Simulation summary

We ran RPBE//rev-vdW-DF2 on the reaction Ru(cyclo[C(CHCH3)CHCHCHCH])(EtCp)* → Ru(EtCp)* + cyclo[C(CHCH3)CHCHCHCH]* on Ru/Si-terminated CsCl-type RuSi(110) (remark: this method puts whole depositions too far uphill) and found that its reaction energy (each species adsorbed separately) is -1.28 eV. We ran RPBE//rev-vdW-DF2 on the reaction SiH2N(C(CH3)(NCH3))(CH3)* → SiHN(C(CH3)(NCH3))(CH3)* + H* on Si-terminated MnP-type RhSi(011) (axes b < a < c) (remark: not checked against measurements) and found that its reaction energy (each species adsorbed separately) is -0.16 eV.